- Cd at the Σ7 symmetric tilt GB with (321) boundary plane and [-111] rotation axis in fcc Al, substituting on the most compressed Al site, one solute atom per 1.19 nm²: r²SCAN (remark: this method missed its lab check) segregation energy relative to a substitutional site in bulk Al (negative = favorable segregation) 0.02 eV